{"formula": "tetragonal Sr6MgZn", "sg": "I4/mmm", "xc": "r²SCAN", "occupation n_3d per Zn atom": 10, "Zn 3d-band center vs. E_F (occupied states) [eV]": -7.05}